Relaxed structures from a DFT study of Ge on Ga's site next to Zn on Ga's site in Ga2O3 (C2/m)

They can include metastable forms and reference structures, such as a clean host or a free molecule. Learned potentials proposed many of the starting structures, and made any amorphous part.

A periodic cell (Ga66GeO102Zn, charge +2, net moment 2 μB), relaxed in HSE06:
170
Lattice="-3.3664 -4.563 -11.2802 -1.3865 -12.168 5.6401 -10.8923 6.084 -5.6401" pbc="T T T"
Ga -13.58 1.517 -15.254
O -13.098 -4.555 -13.485
O -13.084 -1.505 -13.49
O -13.079 1.539 -13.487
Ga -10.201 -3.059 -12.951
Ga -10.272 -0.061 -12.944
O -9.225 -1.532 -12.657
O -9.214 -4.57 -12.649
Ga -13.445 -6.066 -12.341
Ga -13.429 -3.024 -12.336
Ga -13.457 0.008 -12.327
O -5.415 -4.566 -11.65
O -11.541 -6.073 -11.639
O -11.546 -3.04 -11.649
O -11.577 0 -11.644
O -13.568 -7.628 -10.871
O -7.472 -6.09 -10.914
O -13.584 -4.582 -10.905
O -7.47 -3.044 -10.921
O -13.597 -1.521 -10.912
Ga -11.677 -7.553 -10.353
Ga -11.708 -4.515 -10.256
Ga -5.581 -6.086 -10.223
Ga -5.579 -3.046 -10.237
Ga -11.714 -1.506 -10.234
Ga -11.779 1.531 -10.229
O -9.747 1.514 -10.138
O -9.826 -7.613 -9.877
O -3.662 -6.087 -9.91
O -9.814 -4.572 -9.904
O -9.797 -1.525 -9.927
O -9.845 -10.63 -9.831
Ga -8.801 -9.124 -9.616
Ga -8.805 -6.083 -9.622
Ga -8.815 -3.051 -9.629
Ga -8.786 -0.025 -9.645
O -12.024 -12.164 -9.085
O -11.961 -9.138 -9.074
O -5.925 -7.607 -9.062
O -5.913 -4.561 -9.076
O -12.054 -3.031 -9.076
O -5.915 -1.53 -9.072
O -12.01 0.016 -9.073
O -12.035 -6.08 -9.021
O -12.046 3.016 -9.019
O -8.38 0.002 -7.868
O -8.393 -12.148 -7.835
O -8.425 -9.129 -7.824
O -8.343 -6.069 -7.849
O -8.389 -3.054 -7.845
Ga -5.452 -13.686 -7.288
Ga -5.412 -10.64 -7.298
Ga -5.439 -7.601 -7.297
Ge -11.582 -6.069 -7.317
Ga -5.447 -4.558 -7.304
Ga -11.627 -3.02 -7.301
Ga -5.459 -1.525 -7.298
Ga -11.593 0.003 -7.285
Ga -11.591 3.037 -7.251
Zn -11.64 -9.071 -7.14
O -4.451 -12.172 -6.993
O -4.442 -9.115 -7.005
O -10.594 -7.471 -7.023
O -4.46 -6.077 -7.016
O -10.654 -4.595 -7.043
O -4.46 -3.037 -7.006
O -10.615 -1.528 -7.004
O -10.592 1.517 -7.024
O -10.608 4.568 -7.004
O -10.617 -10.708 -6.81
Ga -8.689 -13.695 -6.687
Ga -8.662 -7.58 -6.68
Ga -8.658 -4.562 -6.676
Ga -2.562 -3.038 -6.67
Ga -8.701 -1.524 -6.693
Ga -8.689 1.508 -6.687
Ga -8.592 -10.649 -6.647
O -12.878 -6.073 -6.102
O -6.798 -13.688 -6.003
O -6.758 -10.638 -6
O -6.789 -7.602 -6.007
O -6.787 -4.559 -6.003
O -6.813 -1.524 -6.014
O -6.803 1.518 -6.016
O -13.034 -9.121 -5.888
O -8.817 -12.172 -5.275
O -8.831 -9.113 -5.289
O -8.849 -6.072 -5.277
O -2.753 -4.583 -5.266
O -8.863 -3.059 -5.285
O -2.713 -1.468 -5.266
O -8.854 -0.004 -5.289
O -8.845 3.052 -5.286
Ga -6.942 -12.182 -4.575
Ga -6.933 -9.121 -4.587
Ga -6.955 -6.085 -4.592
Ga -6.963 -3.042 -4.6
Ga -6.966 -0.009 -4.603
Ga -6.958 3.009 -4.6
Ga -13.122 -7.649 -4.541
O -5.048 -15.211 -4.277
O -5.035 -12.17 -4.265
O -5.031 -9.125 -4.265
O -11.186 -7.613 -4.293
O -5.055 -6.095 -4.253
O -11.182 -4.557 -4.285
O -5.054 -3.031 -4.264
O -11.183 -1.518 -4.254
O -5.058 0.009 -4.274
O -11.179 1.526 -4.272
Ga -4.068 -13.694 -3.971
Ga -4.049 -10.647 -3.977
Ga -10.172 -9.114 -4.007
Ga -4.045 -7.604 -3.974
Ga -10.205 -6.084 -3.982
Ga -4.089 -4.563 -3.967
Ga -10.192 -3.037 -3.97
Ga -4.069 -1.508 -3.98
Ga -10.192 0.005 -3.983
Ga -10.19 3.045 -3.981
O -7.293 -10.646 -3.442
O -7.304 -7.608 -3.439
O -7.295 -4.564 -3.437
O -7.313 -1.526 -3.441
O -7.31 1.511 -3.441
O -3.567 -13.703 -2.206
O -3.589 -10.651 -2.203
O -9.766 -9.151 -2.232
O -3.591 -7.605 -2.195
O -9.751 -6.093 -2.202
O -3.619 -4.565 -2.194
O -9.736 -3.043 -2.187
O -3.6 -1.521 -2.206
O -3.596 1.525 -2.213
Ga -6.838 -10.652 -1.667
Ga -6.816 -7.617 -1.68
Ga -6.822 -4.57 -1.674
Ga -6.824 -1.523 -1.681
O -5.852 -12.174 -1.381
O -5.843 -9.137 -1.369
O -11.99 -4.563 -1.372
O -5.859 -6.093 -1.329
O -5.859 -3.044 -1.346
Ga -3.949 -12.171 -1.056
Ga -10.092 -7.629 -1.074
Ga -3.931 0.001 -1.052
Ga -3.935 -9.129 -1.044
Ga -3.934 -6.086 -1.037
Ga -10.087 -4.571 -1.049
Ga -3.936 -3.039 -1.046
O -8.185 -7.625 -0.395
O -2.046 -6.08 -0.353
O -8.169 -4.572 -0.363
O -2.05 -9.122 -0.35
O -2.055 -3.046 -0.342
O -4.073 -10.663 0.364
O -4.107 -7.597 0.378
O -10.221 -6.062 0.388
O -4.106 -4.567 0.378
Ga -8.33 -6.17 0.929
Ga -2.204 -10.614 1.069
Ga -2.209 -7.589 1.06
Ga -2.207 -4.557 1.06
O -6.431 -9.127 1.361
Ga -5.438 -10.649 1.651
Ga -5.454 -7.604 1.663
O -2.508 -12.167 2.18
O -2.55 -9.109 2.219
O -2.546 -6.075 2.221
Ga -2.091 -12.165 3.977

A periodic cell (Ga66GeO102Zn, charge +1, net moment 1 μB), relaxed in HSE06:
170
Lattice="-3.3664 -4.563 -11.2802 -1.3865 -12.168 5.6401 -10.8923 6.084 -5.6401" pbc="T T T"
Ga -13.56 -1.519 -15.254
Ga -13.561 1.52 -15.258
O -13.1 -4.561 -13.489
O -13.1 -1.524 -13.477
O -13.094 1.525 -13.484
Ga -10.199 -0.018 -12.95
Ga -10.207 -3.05 -12.936
O -9.215 -4.564 -12.648
O -9.214 -1.533 -12.647
Ga -13.437 -6.092 -12.344
Ga -13.439 -3.048 -12.32
Ga -13.432 0.005 -12.328
O -11.55 -6.09 -11.689
O -5.416 -4.569 -11.626
O -11.542 -3.046 -11.61
O -11.544 -0.003 -11.649
O -13.613 -7.618 -10.937
O -7.473 -6.088 -10.903
O -13.596 -4.547 -10.921
O -7.457 -3.039 -10.919
O -13.588 -1.53 -10.901
Ga -11.726 -7.598 -10.25
Ga -11.703 -4.601 -10.262
Ga -11.702 -1.503 -10.258
Ga -11.709 -10.649 -10.243
Ga -5.58 -6.08 -10.224
Ga -5.57 -3.042 -10.228
Ga -11.713 1.527 -10.234
O -9.815 -7.612 -9.865
O -3.658 -6.084 -9.908
O -9.8 -4.553 -9.905
O -9.804 -1.528 -9.901
O -9.794 1.518 -9.924
Ga -8.812 -9.128 -9.622
Ga -8.829 -6.084 -9.619
Ga -8.797 -3.041 -9.628
Ga -8.81 -0.006 -9.63
O -12.063 -6.09 -9.156
O -12.055 -12.166 -9.081
O -12.034 -9.119 -9.067
O -5.915 -7.6 -9.064
O -5.921 -4.563 -9.066
O -5.906 -1.517 -9.078
O -12.045 0 -9.081
O -12.009 3.055 -9.079
O -12.042 -3.037 -9.004
O -8.348 -12.167 -7.85
O -8.389 -9.11 -7.833
O -8.421 -6.088 -7.827
O -8.339 -3.029 -7.85
O -8.384 -0.008 -7.846
Ga -5.445 -10.646 -7.292
Ga -11.653 -9.186 -7.295
Ga -5.419 -7.602 -7.301
Zn -11.71 -6.034 -7.316
Ga -5.451 -4.564 -7.297
Ge -11.574 -3.036 -7.307
Ga -5.44 -1.516 -7.305
Ga -11.623 0.015 -7.306
Ga -11.594 3.042 -7.292
O -4.459 -12.17 -7.028
O -10.607 -10.66 -7.009
O -4.454 -9.128 -7.006
O -4.449 -6.077 -7.006
O -10.604 -4.442 -7.009
O -4.47 -3.044 -7.01
O -10.646 -1.556 -7.04
O -10.614 1.512 -7.009
O -10.594 4.556 -7.023
O -10.622 -7.65 -6.829
Ga -8.681 -13.691 -6.69
Ga -8.685 -10.653 -6.685
Ga -8.599 -7.603 -6.651
Ga -8.681 -4.544 -6.685
Ga -2.572 -3.042 -6.685
Ga -8.651 -1.522 -6.681
Ga -8.698 1.52 -6.689
O -12.88 -3.026 -6.099
O -6.792 -13.687 -6.013
O -6.793 -10.647 -6.005
O -12.963 -9.135 -6.002
O -6.762 -7.599 -6
O -6.798 -4.563 -6.005
O -6.784 -1.515 -6.008
O -6.81 1.521 -6.01
O -13.021 -6.082 -5.916
O -8.849 -12.169 -5.28
O -8.818 -9.13 -5.272
O -8.833 -6.074 -5.283
O -2.708 -4.569 -5.27
O -8.847 -3.028 -5.28
O -2.748 -1.546 -5.266
O -8.859 -0.013 -5.289
O -8.855 3.037 -5.281
Ga -6.951 -12.171 -4.599
Ga -6.939 -9.138 -4.576
Ga -13.149 -7.594 -4.607
Ga -6.943 -6.074 -4.581
Ga -6.956 -3.043 -4.591
Ga -6.958 0.006 -4.597
Ga -6.966 3.041 -4.594
O -11.135 -7.614 -4.483
O -5.044 -15.212 -4.266
O -5.037 -12.169 -4.276
O -5.034 -9.131 -4.264
O -5.037 -6.082 -4.265
O -11.188 -4.568 -4.292
O -5.053 -3.051 -4.258
O -11.183 -1.515 -4.297
O -5.047 0.011 -4.267
O -11.185 1.525 -4.267
Ga -4.05 -13.691 -3.982
Ga -4.044 -10.654 -3.98
Ga -10.175 -9.145 -3.999
Ga -4.054 -7.605 -3.979
Ga -10.185 -6.074 -4.007
Ga -4.05 -4.562 -3.973
Ga -10.206 -3.043 -3.99
Ga -4.081 -1.521 -3.969
Ga -10.195 0.005 -3.981
O -7.298 -10.656 -3.432
O -7.293 -7.603 -3.44
O -7.302 -4.561 -3.43
O -7.288 -1.518 -3.447
O -7.307 1.52 -3.432
O -3.604 -13.691 -2.201
O -3.598 -10.644 -2.201
O -9.765 -9.121 -2.221
O -3.601 -7.602 -2.202
O -9.768 -6.1 -2.228
O -3.585 -4.562 -2.199
O -9.745 -3.053 -2.221
O -3.607 -1.523 -2.197
O -3.589 1.521 -2.206
Ga -6.841 -10.649 -1.657
Ga -6.844 -7.6 -1.663
Ga -6.839 -4.562 -1.656
Ga -6.827 -1.524 -1.678
O -5.845 -12.162 -1.362
O -5.862 -9.122 -1.373
O -5.85 -6.084 -1.368
O -11.995 -4.564 -1.374
O -5.85 -3.046 -1.354
Ga -3.958 -9.126 -1.056
Ga -10.084 -4.567 -1.055
Ga -3.936 -12.167 -1.042
Ga -10.076 -7.607 -1.042
Ga -3.939 -6.081 -1.046
Ga -3.937 -3.041 -1.038
Ga -3.935 0.001 -1.044
O -8.192 -7.604 -0.372
O -2.047 -6.085 -0.357
O -8.19 -4.571 -0.365
O -2.046 -3.04 -0.358
O -4.098 -10.594 0.373
O -4.077 -7.62 0.364
O -10.237 -6.084 0.36
O -4.097 -4.565 0.37
Ga -2.221 -10.697 1.073
Ga -2.205 -7.578 1.064
Ga -2.207 -4.55 1.054
O -6.442 -9.12 1.37
O -6.427 -6.088 1.367
Ga -5.449 -10.636 1.662
Ga -5.439 -7.609 1.653
O -2.538 -12.196 2.247
O -2.508 -9.13 2.172
O -2.549 -6.071 2.215
Ga -2.085 -12.174 4.016
Ga -2.083 -9.127 3.968

A periodic cell (Ga66GeO102Zn), relaxed in HSE06:
170
Lattice="-3.3664 -4.563 -11.2802 -1.3865 -12.168 5.6401 -10.8923 6.084 -5.6401" pbc="T T T"
Ga -13.564 1.522 -15.263
O -13.102 -4.571 -13.488
O -13.103 -1.515 -13.499
O -13.101 1.525 -13.488
Ga -10.194 -3.039 -12.954
Ga -10.206 0 -12.936
O -9.213 -1.517 -12.652
O -9.218 -4.566 -12.648
Ga -13.45 -6.08 -12.322
Ga -13.429 -3.039 -12.344
Ga -13.436 -0.003 -12.329
O -5.411 -4.561 -11.655
O -11.55 -3.045 -11.688
O -11.547 -6.087 -11.606
O -11.55 0.005 -11.642
O -13.598 -7.601 -10.899
O -7.461 -6.085 -10.918
O -13.602 -4.591 -10.919
O -7.474 -3.047 -10.911
O -13.607 -1.51 -10.939
Ga -11.707 -7.623 -10.257
Ga -11.71 -4.522 -10.253
Ga -11.713 -10.655 -10.239
Ga -5.568 -6.089 -10.239
Ga -5.584 -3.044 -10.232
Ga -11.719 -1.53 -10.215
Ga -11.713 1.506 -10.224
O -9.808 -7.599 -9.895
O -3.655 -6.083 -9.921
O -9.801 -4.576 -9.903
O -9.793 -1.518 -9.914
O -9.796 1.521 -9.909
Ga -8.812 -9.123 -9.623
Ga -8.798 -6.086 -9.622
Ga -8.826 -3.045 -9.61
Ga -8.808 -0.001 -9.61
O -12.079 -3.048 -9.151
O -12.044 -12.168 -9.075
O -12.054 -9.124 -9.082
O -5.903 -7.608 -9.077
O -5.908 -4.569 -9.079
O -5.92 -1.525 -9.073
O -12.054 0.001 -9.067
O -12.05 3.036 -9.072
O -12.045 -6.092 -9.001
O -8.366 -12.16 -7.836
O -8.383 -9.114 -7.839
O -8.334 -6.103 -7.846
O -8.357 -3.065 -7.839
O -8.31 0.01 -7.848
Ga -5.456 -13.685 -7.27
Ga -5.451 -10.647 -7.302
Ga -11.623 -9.14 -7.309
Ga -5.431 -7.607 -7.305
Ge -11.574 -6.082 -7.305
Ga -5.452 -4.566 -7.303
Zn -11.626 -3.028 -7.298
Ga -5.475 -1.527 -7.297
Ga -11.571 -0.016 -7.288
Ga -11.587 3.038 -7.295
O -4.469 -12.166 -6.99
O -10.613 -10.635 -7.007
O -4.453 -9.131 -7.014
O -10.648 -7.567 -7.039
O -4.456 -6.08 -7.019
O -10.594 -4.688 -7.003
O -4.471 -3.04 -7.009
O -10.554 -1.474 -6.976
O -10.594 1.528 -7.014
O -10.604 4.568 -7.028
Ga -8.692 -13.688 -6.683
Ga -8.693 -10.645 -6.68
Ga -8.65 -7.603 -6.674
Ga -8.676 -4.578 -6.68
Ga -2.558 -3.046 -6.684
Ga -8.705 -1.52 -6.694
Ga -8.684 1.519 -6.689
O -12.882 -6.103 -6.099
O -6.808 -13.689 -5.988
O -6.8 -10.639 -6.006
O -12.94 -9.12 -6.001
O -6.776 -7.612 -6.004
O -6.791 -4.576 -6.002
O -6.813 -1.532 -5.997
O -6.794 1.531 -6.005
O -8.853 -12.158 -5.273
O -8.855 -9.11 -5.285
O -8.84 -6.108 -5.271
O -2.71 -4.553 -5.277
O -8.852 -3.072 -5.27
O -2.694 -1.506 -5.276
O -8.838 0.016 -5.262
O -8.847 3.052 -5.283
Ga -6.967 -12.167 -4.586
Ga -6.943 -9.127 -4.595
Ga -13.095 -7.627 -4.582
Ga -6.942 -6.089 -4.585
Ga -6.966 -3.043 -4.591
Ga -6.968 -0.003 -4.59
Ga -6.954 3.042 -4.6
O -5.051 -15.212 -4.272
O -5.051 -12.168 -4.263
O -5.03 -9.127 -4.272
O -11.18 -7.606 -4.296
O -5.032 -6.088 -4.269
O -11.19 -4.561 -4.265
O -5.043 -3.04 -4.272
O -5.054 -0.008 -4.27
O -11.182 1.52 -4.272
O -11.196 -1.522 -4.241
Ga -4.069 -13.691 -3.978
Ga -4.05 -10.649 -3.98
Ga -10.193 -9.127 -3.98
Ga -4.036 -7.609 -3.98
Ga -10.199 -6.081 -3.982
Ga -4.055 -4.562 -3.979
Ga -10.2 -3.039 -3.983
Ga -4.056 -1.52 -3.983
Ga -10.197 -0.004 -3.985
Ga -10.194 3.041 -3.991
O -7.292 -10.639 -3.438
O -7.28 -7.611 -3.433
O -7.288 -4.568 -3.434
O -7.304 -1.526 -3.424
O -7.287 1.526 -3.443
O -3.61 -13.693 -2.203
O -3.609 -10.658 -2.201
O -9.733 -9.121 -2.209
O -3.6 -7.605 -2.201
O -9.741 -6.084 -2.208
O -3.607 -4.559 -2.202
O -9.741 -3.04 -2.198
O -3.595 -1.519 -2.208
O -3.606 1.519 -2.203
Ga -6.84 -10.643 -1.661
Ga -6.821 -7.61 -1.656
Ga -6.831 -4.564 -1.661
Ga -6.845 -1.52 -1.649
O -5.872 -12.176 -1.372
O -5.837 -9.133 -1.362
O -5.848 -6.082 -1.367
O -11.992 -4.563 -1.366
O -5.855 -3.038 -1.359
Ga -3.966 -12.17 -1.054
Ga -10.078 -4.564 -1.051
Ga -3.914 -9.126 -1.04
Ga -10.074 -7.606 -1.049
Ga -3.93 -6.086 -1.042
Ga -3.934 -3.041 -1.047
Ga -3.938 0.001 -1.044
O -8.178 -7.601 -0.367
O -2.047 -6.075 -0.362
O -8.184 -4.561 -0.368
O -2.043 -3.039 -0.365
O -2.11 -9.133 -0.271
O -4.1 -10.705 0.371
O -4.119 -7.579 0.371
O -10.235 -6.081 0.362
O -4.101 -4.551 0.368
Ga -2.219 -7.614 1.046
Ga -2.204 -4.57 1.043
Ga -2.219 -10.588 1.073
O -6.426 -9.128 1.372
O -6.44 -6.077 1.378
Ga -5.45 -10.655 1.66
Ga -5.449 -7.6 1.667
O -2.512 -12.162 2.171
O -2.55 -6.083 2.208
O -2.585 -9.112 2.256
Ga -2.088 -12.165 3.966

A periodic cell (Ga66GeO102Zn, charge +2, net moment 2 μB), relaxed in DD-r2SCAN (26.5% exact exchange):
170
Lattice="-3.3153 -4.5262 -11.2031 -1.3831 -12.0698 5.6015 -10.7797 6.0349 -5.6015" pbc="T T T"
Ga -13.42 1.505 -15.15
O -12.94 -4.516 -13.393
O -12.917 -1.485 -13.396
O -12.916 1.528 -13.396
Ga -10.085 -3.042 -12.864
Ga -10.192 -0.092 -12.883
O -9.1 -4.537 -12.564
O -9.118 -1.519 -12.581
Ga -13.291 -6.016 -12.255
Ga -13.273 -2.995 -12.251
Ga -13.306 0.015 -12.234
O -11.406 -6.021 -11.557
O -5.341 -4.525 -11.566
O -11.411 -3.014 -11.565
O -11.437 0.004 -11.56
O -7.383 -3.014 -10.852
O -13.421 -7.564 -10.799
O -7.383 -6.039 -10.843
O -13.437 -4.543 -10.833
O -13.448 -1.507 -10.842
Ga -11.547 -7.487 -10.284
Ga -5.512 -6.037 -10.153
Ga -11.579 -4.477 -10.185
Ga -5.51 -3.02 -10.168
Ga -11.584 -1.492 -10.159
Ga -11.625 1.523 -10.142
O -9.657 1.508 -10.029
O -9.689 -1.508 -9.856
O -9.717 -7.55 -9.803
O -3.611 -6.039 -9.837
O -9.703 -4.532 -9.832
O -9.743 -10.544 -9.742
Ga -8.698 -6.032 -9.555
Ga -8.709 -3.02 -9.562
Ga -8.699 -0.005 -9.577
Ga -8.695 -9.049 -9.55
O -11.917 -12.072 -9.043
O -11.847 -9.062 -9.015
O -5.862 -7.544 -8.998
O -11.908 -6.029 -8.958
O -5.849 -4.523 -9.014
O -11.93 -3.006 -9.012
O -5.854 -1.515 -9.01
O -11.901 0.012 -9.006
O -11.939 3.001 -8.95
O -8.28 -12.051 -7.785
O -8.315 -9.054 -7.773
O -8.243 -6.02 -7.794
O -8.286 -3.028 -7.792
O -8.273 0.001 -7.814
Ge -11.461 -6.015 -7.266
Ga -5.387 -4.519 -7.255
Ga -5.394 -13.572 -7.238
Ga -5.339 -10.552 -7.249
Ga -5.379 -7.537 -7.247
Ga -11.506 -2.991 -7.249
Ga -5.398 -1.512 -7.249
Ga -11.476 0.004 -7.235
Ga -11.473 3.016 -7.2
Zn -11.536 -8.979 -7.093
O -4.379 -9.036 -6.96
O -10.478 -7.408 -6.98
O -4.402 -6.026 -6.971
O -10.536 -4.555 -6.995
O -4.4 -3.012 -6.963
O -10.498 -1.512 -6.957
O -10.481 1.507 -6.971
O -10.493 4.535 -6.958
O -4.391 -12.075 -6.947
O -10.496 -10.625 -6.888
Ga -8.597 -13.58 -6.641
Ga -8.47 -10.562 -6.607
Ga -8.567 -7.52 -6.633
Ga -8.564 -4.524 -6.63
Ga -2.521 -3.014 -6.619
Ga -8.602 -1.509 -6.649
Ga -8.594 1.497 -6.647
O -12.741 -6.022 -6.055
O -6.724 -13.571 -5.957
O -6.667 -10.55 -5.954
O -6.712 -7.543 -5.961
O -6.708 -4.523 -5.958
O -6.732 -1.513 -5.968
O -6.723 1.505 -5.973
O -12.894 -9.046 -5.839
O -8.739 -12.059 -5.251
O -8.751 -9.049 -5.264
O -8.77 -3.034 -5.252
O -8.761 -0.004 -5.256
O -8.756 3.025 -5.257
O -8.757 -6.024 -5.244
O -2.71 -4.545 -5.232
O -2.678 -1.454 -5.235
Ga -6.862 -9.046 -4.556
Ga -6.88 -6.034 -4.563
Ga -6.888 -3.018 -4.57
Ga -6.893 -0.01 -4.573
Ga -6.884 2.979 -4.582
Ga -6.873 -12.083 -4.544
Ga -12.991 -7.584 -4.505
O -11.075 -7.55 -4.26
O -11.068 -4.52 -4.252
O -4.996 -15.087 -4.244
O -4.983 -12.071 -4.232
O -4.976 -9.049 -4.232
O -4.998 -6.044 -4.221
O -4.996 -3.007 -4.233
O -11.07 -1.505 -4.22
O -5.003 0.01 -4.243
O -11.067 1.516 -4.233
Ga -3.998 -10.56 -3.95
Ga -10.079 -9.053 -3.977
Ga -10.094 -6.036 -3.954
Ga -4.016 -1.496 -3.952
Ga -10.081 0.006 -3.956
Ga -10.077 3.022 -3.952
Ga -4.018 -13.582 -3.943
Ga -3.991 -7.541 -3.946
Ga -4.029 -4.525 -3.94
Ga -10.081 -3.012 -3.942
O -7.226 -10.559 -3.42
O -7.236 -7.545 -3.419
O -7.226 -4.527 -3.413
O -7.244 -1.515 -3.418
O -7.241 1.498 -3.418
O -3.514 -13.594 -2.192
O -3.539 -10.565 -2.189
O -9.655 -9.072 -2.216
O -3.545 -7.543 -2.179
O -9.645 -6.041 -2.187
O -3.572 -4.529 -2.177
O -9.628 -3.017 -2.171
O -3.553 -1.507 -2.191
O -3.552 1.515 -2.197
Ga -6.774 -10.568 -1.658
Ga -6.751 -7.558 -1.673
Ga -6.757 -4.534 -1.664
Ga -6.759 -1.513 -1.67
O -5.789 -12.076 -1.377
O -5.781 -9.065 -1.365
O -11.873 -4.521 -1.363
O -5.8 -6.046 -1.318
O -5.798 -3.02 -1.338
Ga -9.992 -7.567 -1.069
Ga -3.905 -12.073 -1.048
Ga -3.892 -9.056 -1.037
Ga -3.892 -6.037 -1.028
Ga -9.988 -4.532 -1.042
Ga -3.893 -3.014 -1.038
Ga -3.888 0.002 -1.044
O -8.102 -7.564 -0.395
O -8.086 -4.535 -0.355
O -2.025 -9.047 -0.343
O -2.023 -6.03 -0.343
O -2.032 -3.02 -0.333
O -4.036 -10.575 0.357
O -4.07 -7.534 0.372
O -10.128 -6.01 0.38
O -4.07 -4.531 0.372
Ga -8.254 -6.122 0.911
Ga -2.184 -10.526 1.062
Ga -2.189 -7.526 1.054
Ga -2.187 -4.519 1.053
O -6.375 -9.051 1.353
Ga -5.383 -10.561 1.639
Ga -5.398 -7.542 1.652
O -2.496 -12.064 2.167
O -2.536 -9.034 2.205
O -2.531 -6.024 2.209
Ga -2.083 -12.063 3.95

A periodic cell (Ga66GeO102Zn, charge +1, net moment 1 μB), relaxed in DD-r2SCAN (26.5% exact exchange):
170
Lattice="-3.3153 -4.5262 -11.2031 -1.3831 -12.0698 5.6015 -10.7797 6.0349 -5.6015" pbc="T T T"
Ga -13.398 1.51 -15.152
Ga -13.398 -1.506 -15.15
O -12.943 -4.523 -13.398
O -12.943 -1.51 -13.384
O -12.931 1.518 -13.39
Ga -10.084 -0.024 -12.863
Ga -10.093 -3.028 -12.848
O -9.103 -4.529 -12.564
O -9.102 -1.523 -12.562
Ga -13.289 -6.041 -12.26
Ga -13.287 -3.022 -12.236
Ga -13.278 0.008 -12.242
O -11.417 -6.041 -11.607
O -11.409 -0.002 -11.564
O -5.343 -4.531 -11.541
O -11.409 -3.02 -11.528
O -13.47 -7.555 -10.87
O -13.452 -4.508 -10.852
O -7.386 -6.039 -10.832
O -7.37 -3.013 -10.847
O -13.443 -1.516 -10.83
Ga -11.582 -10.567 -10.183
Ga -11.6 -7.536 -10.19
Ga -5.51 -6.029 -10.153
Ga -11.576 -4.56 -10.196
Ga -5.5 -3.017 -10.157
Ga -11.574 -1.49 -10.187
Ga -11.584 1.515 -10.16
O -9.686 1.508 -9.852
O -9.712 -7.551 -9.782
O -3.607 -6.033 -9.832
O -9.692 -4.515 -9.834
O -9.695 -1.514 -9.829
Ga -8.706 -9.055 -9.556
Ga -8.724 -6.034 -9.554
Ga -8.691 -3.016 -9.56
Ga -8.705 -0.002 -9.562
O -11.95 -6.039 -9.103
O -11.932 -12.069 -9.019
O -11.926 -9.05 -9.021
O -5.85 -7.537 -9
O -5.858 -4.525 -9.002
O -5.843 -1.504 -9.015
O -11.922 -0.001 -9.016
O -11.898 3.026 -9.012
O -11.918 -3.011 -8.942
O -8.25 -12.067 -7.797
O -8.279 -9.037 -7.782
O -8.312 -6.039 -7.777
O -8.242 -3.006 -7.795
O -8.282 -0.008 -7.792
Ga -11.562 -9.135 -7.267
Ga -5.35 -7.538 -7.252
Zn -11.617 -5.966 -7.278
Ge -11.455 -3.009 -7.257
Ga -5.38 -1.503 -7.255
Ga -11.503 0.017 -7.254
Ga -5.387 -10.557 -7.241
Ga -5.391 -4.525 -7.246
Ga -11.477 3.019 -7.241
O -4.404 -12.068 -6.982
O -10.497 -10.573 -6.969
O -4.395 -9.054 -6.961
O -4.389 -6.023 -6.96
O -10.492 -4.408 -6.966
O -4.413 -3.018 -6.963
O -10.531 -1.543 -6.992
O -10.498 1.501 -6.962
O -10.483 4.52 -6.971
O -10.502 -7.591 -6.88
Ga -8.585 -13.58 -6.643
Ga -8.593 -10.564 -6.638
Ga -8.484 -7.541 -6.609
Ga -8.589 -4.51 -6.638
Ga -2.534 -3.013 -6.632
Ga -8.559 -1.509 -6.635
Ga -8.601 1.51 -6.643
O -12.745 -3 -6.053
O -6.715 -13.574 -5.967
O -6.718 -10.556 -5.958
O -12.821 -9.057 -5.956
O -6.675 -7.536 -5.954
O -6.722 -4.528 -5.959
O -6.707 -1.504 -5.963
O -6.73 1.507 -5.964
O -12.88 -6.032 -5.868
O -8.751 -6.034 -5.256
O -8.768 -0.013 -5.257
O -8.76 -12.067 -5.248
O -8.738 -9.045 -5.246
O -2.672 -4.53 -5.237
O -8.758 -3.005 -5.249
O -2.708 -1.532 -5.232
O -8.763 3.012 -5.247
Ga -6.879 -12.072 -4.568
Ga -12.999 -7.53 -4.562
Ga -6.883 -3.018 -4.562
Ga -6.885 0.005 -4.566
Ga -6.893 3.015 -4.564
Ga -6.868 -9.065 -4.545
Ga -6.872 -6.024 -4.55
O -11.039 -7.55 -4.412
O -11.077 -4.53 -4.258
O -11.07 -1.503 -4.265
O -4.99 -15.088 -4.232
O -4.983 -12.07 -4.242
O -4.981 -9.058 -4.23
O -4.984 -6.032 -4.232
O -4.997 -3.025 -4.226
O -4.992 0.009 -4.235
O -11.073 1.514 -4.233
Ga -3.997 -13.579 -3.953
Ga -3.991 -10.569 -3.951
Ga -10.08 -9.057 -3.968
Ga -4.004 -7.543 -3.951
Ga -10.088 -6.034 -3.976
Ga -10.097 -3.019 -3.962
Ga -10.085 0.005 -3.953
Ga -3.998 -4.525 -3.945
Ga -4.024 -1.509 -3.941
O -7.233 -10.569 -3.408
O -7.225 -7.542 -3.418
O -7.235 -4.524 -3.409
O -7.221 -1.507 -3.424
O -7.238 1.507 -3.408
O -3.554 -13.579 -2.185
O -3.547 -10.56 -2.185
O -9.655 -9.049 -2.204
O -3.554 -7.541 -2.188
O -9.658 -6.047 -2.211
O -3.539 -4.525 -2.183
O -9.641 -3.025 -2.206
O -3.561 -1.511 -2.18
O -3.543 1.51 -2.191
Ga -6.78 -7.54 -1.654
Ga -6.762 -1.513 -1.668
Ga -6.778 -10.563 -1.646
Ga -6.775 -4.526 -1.648
O -5.784 -12.063 -1.356
O -5.801 -9.049 -1.368
O -5.79 -6.035 -1.362
O -11.878 -4.526 -1.367
O -5.79 -3.023 -1.344
Ga -9.985 -4.53 -1.05
Ga -3.894 -12.07 -1.028
Ga -3.915 -9.052 -1.048
Ga -9.978 -7.545 -1.038
Ga -3.898 -6.033 -1.038
Ga -3.895 -3.016 -1.03
Ga -3.893 0.002 -1.036
O -8.109 -7.543 -0.366
O -8.108 -4.532 -0.363
O -2.024 -6.035 -0.35
O -2.023 -3.015 -0.349
O -4.061 -10.508 0.367
O -4.041 -7.557 0.357
O -10.144 -6.036 0.352
O -4.061 -4.527 0.365
Ga -2.188 -4.512 1.047
Ga -2.203 -10.608 1.07
Ga -2.187 -7.516 1.057
O -6.384 -9.047 1.363
O -6.372 -6.038 1.36
Ga -5.386 -7.547 1.642
Ga -5.394 -10.551 1.652
O -2.537 -12.091 2.236
O -2.497 -9.053 2.159
O -2.536 -6.02 2.2
Ga -2.075 -9.051 3.941
Ga -2.077 -12.075 3.989
